r2SCAN meta-GGA gives RbNaCdTe2 in Cm, monoclinic (remark: doubtful: it includes the strain energy of another functional's geometry) an energy relative to the I-4m2 order of 6.423 meV/atom.

HSE12s predicts that CrHfCN in P21/c (remark: doubtful: it includes the strain energy of another functional's geometry) has an energy relative to the I-4m2 order of 2.110 meV/atom.

WC gives NaRuFeP2 in C2, monoclinic (remark: doubtful: it includes the strain energy of another functional's geometry) an energy relative to the I-4m2 order of -15.16 meV/atom.

DFT-LDA predicts that In2Ga2AlSb5 in C222, orthorhombic (remark: doubtful: it includes the strain energy of another functional's geometry) has an energy relative to the I-4m2 order of -0.130 meV/atom.

r2SCAN meta-GGA predicts that MgZn2S3 in C2221, orthorhombic (remark: doubtful: it includes the strain energy of another functional's geometry) has an energy relative to the I-4m2 order of -0.704 meV/atom.

vdW-DF-cx predicts that SrFeRhAs2 in C2, monoclinic (remark: doubtful: it includes the strain energy of another functional's geometry) has an energy relative to the I-4m2 order of -28.71 meV/atom.

HSE06 hybrid DFT gives CoPdZrSi2 in C2, monoclinic (remark: doubtful: it includes the strain energy of another functional's geometry) an energy relative to the I-4m2 order of -37.22 meV/atom.

vdW-DF2 gives SrCuMnGe2 in C2 (remark: not the ground state; doubtful: it includes the strain energy of another functional's geometry) an energy relative to the I-4m2 order of 16.86 meV/atom.